First-principles data

## SrBr2 (space group Pnma)
the relaxation of a second structure type (r²SCAN) results
computed change of the functional's gap to the rutile form: -0.04 eV
change of volume to the rutile form: 11.8 %

## cubic mercury difluoride
the relaxation of a second structure type (r²SCAN) results
computed change of the functional's gap to the rutile form: 0.16 eV
change of volume to the rutile form: 17.3 %

## strontium diiodide (space group Pnma)
the relaxation of a second structure type (r²SCAN) results
computed change of the functional's gap to the rutile form: 0.02 eV
change of volume to the rutile form: 12.1 %